Calculated properties

## Sr2Ca3IrPd (P-1)
SOGGA11 results
electronic DOS in a window of about ±0.4 eV centered on the Fermi energy: 0.497 states/eV per atom

## Ba2CaSnTe4 (P2/m), neutral Sn vacancy, 32-atom cell
r2SCAN results
average nearest-neighbor outward relaxation at the defect site: 0.121 Å
largest host-atom relaxation distance: 0.158 Å

## MgTiCu4In2 (P4/mmm)
HSE12s results
electronic DOS in a window of about ±0.4 eV centered on the Fermi energy: 0.294 states/eV per atom

## NbAu4Ag (P4/mmm), (110) surface plane, 8.1 Å thick
MACE-MPA-0 (machine-learned potential) results
surface formation energy: 1.2 J/m2